[GGA-PBEsol] tetragonal Sr2ZrNi3Sb4 (space group P-4m2, tetragonal): lowest optical phonon at the zone centre (negative if imaginary) = 39.06 cm⁻¹
[GGA-PBEsol] orthorhombic AgCuAl2Se4 (space group Amm2, orthorhombic) (remark: doubtful: it relaxed to a cell whose proportions differ from the given one's by over 8%): energy relative to the I-42m order = 9.607 meV/atom
[PBEsol+SOC] rhombohedral MnCr2SnO6 (space group R3, rhombohedral): net magnetic moment = 0.10 μB/atom
[Stillinger-Weber (force field)] Zn5STe4 (space group I-4): bulk modulus = 70 GPa
[PET-OMat-S (machine-learned potential)] β-WB, +1.6% uniaxial strain along [010]: energy relative to the unstrained cell = 2.419 meV/atom, uniaxial stress, positive in tension = 4.521 GPa
[WC] orthorhombic Ni3Ag (space group Pmm2, orthorhombic): density of states within about 0.2 eV of the Fermi level = 1.566 states/eV per atom, mean Fermi velocity = 1.778 10⁵ m/s, spin polarisation near the Fermi level = -77.43 %, largest spin moment on one atom = 0.581 μB
[GGA-PBEsol] tetragonal Pb4CdSe5 (space group I4/mmm, tetragonal): volume = 27.4 Å³/atom
[SevenNet-0+D3(BJ) (machine-learned potential)] rhombohedral H4GeNBr3 (space group R3, rhombohedral): bulk modulus = 13 GPa